r²SCAN+rVV10 run on LiPd2Al [I4/mmm], (100) face finished: work function φ = 4.2 eV
r2SCAN run on Zr4BC [Imma], (101) face finished: work function φ = 4.2 eV